- Al3B5Si [Amm2, No. 38]: DFT-PBE density of electronic states g(E) within roughly 0.2 eV on either side of the Fermi level 0.183 states/eV per atom